Simulation summary

## ZnGeFe4O8 (F-43m)
PW91 results
remark: doubtful: it includes the strain energy of another functional's geometry
energy of mixing from GeFe2O4 and ZnFe2O4 in the Fd-3m structure: -33.45 meV/atom